Calculated properties

crystal, space group, system, functional, remark, result
Pb4SnTe5, Immm, "neutral Cu interstitial defect (Cu_i), 30-atom supercell, elemental reference states", r²SCAN, -, defect formation enthalpy ΔH_f 1.4 eV
AsBiLa4Se2, P2/m, "neutral Se vacancy (V_Se) (site 1 of 2), 32-atom supercell, elemental reference states", HSE, doubtful: it includes the strain energy of another functional's geometry, defect formation enthalpy ΔH_f 4.7 eV
H4Hf4I4Se3Te, R3m, -, evGW0@r2SCAN, -, calculated band gap E_g 2.8 eV
AsCu3S4, I-42m, "Bi dopant on a S site (Bi_S), sublattice concentration 1/16", HSE, -, electronic DOS in a window of about ±0.4 eV centered on the Fermi energy 0.147 states/eV per atom
HKSe3, P-1, "(100) face, 12.6 Å thick layer", HSE, -, calculated band gap E_g 1.8 eV
Cl4Cs2F2Ge, I4/mmm, "(100) face, 7.0 Å thick layer", HSE, -, calculated band gap E_g 5.0 eV
LaSi3Ta, -, "(11-20) surface slab, ~9 Å thick, indexed on the ordered crystal's axes, outermost Si replaced by Sn", HISS, -, calculated band gap E_g 0.0 eV
lithium ytterbium sulfide, R-3m, -, GGA-PBEsol, -, electronic DOS in a window of about ±0.4 eV centered on the Fermi energy 2.897 states/eV per atom
AsGeW, C2/m, "(110) face, 12.1 Å thick layer", TPSS, -, work function Φ 4.8 eV
Mo2SSe2Te, Pmn21, "neutral Mo vacancy (V_Mo) (next to 3 S and 3 Se), 24-atom supercell, elemental reference states", rVV10, -, defect formation enthalpy ΔH_f 4.6 eV
hexagonal perovskite Ba5O15Ta4, -, "P dopant on an O site (P_O) (site 1 of 3), sublattice concentration 1/15", r²SCAN, -, lattice constant c 12.07 angstrom; average bond length at the dopant site (2 nearest neighbors) 2.480 angstrom; volume change per atom 5.628 %
Cs3K3H4F2, C2, -, HSE, -, average volume per atom 26 Å³/atom